Calculated properties

1. AlW4 (I4/m): PET-MAD-S 1.6 (machine-learned potential) (remark: without LO-TO splitting) highest zone-center phonon 291 cm⁻¹
2. CdHgZn2Se4 (P3m1, trigonal), +4.5% shear, axes [11-20] and [1-100]: PBEsol (remark: without LO-TO splitting) highest zone-center phonon 223 cm⁻¹
3. SrBi2ZrO6 (R-3, rhombohedral), in the CaBi2ZrO6 lattice: r²SCAN mean distance to the nearest neighbour 2.174 Å, mean distance from the Sr site to its 6 nearest neighbours 2.428 Å
4. KIrS2 (R3m, rhombohedral): LDA electron effective mass 0.40 electron masses
5. InBi (P4/nmm, tetragonal): PBEsol (remark: doubtful: it relaxed to a cell whose proportions differ from the given one's by over 8%) density of states within about 0.2 eV of the Fermi level 0.290 states/eV per atom, mean Fermi velocity 6.614 10⁵ m/s, shear modulus (Hill average) 19.78 GPa, Young's modulus (Hill average) 51.12 GPa, elastic constant C11 66.49 GPa, elastic constant C12 41.23 GPa
6. Bi3S3O2 (I4/mmm): r2SCAN+D3(BJ) calculated band gap 0.55 eV
7. Zr4SnGe (Imma): r²SCAN mean distance from Sn to its 9 nearest neighbours 2.963 Å
8. CsKWO2F4 (Cm, monoclinic), (001)-plane biaxial strain: +1.5%: HSE06 calculated band gap 4.68 eV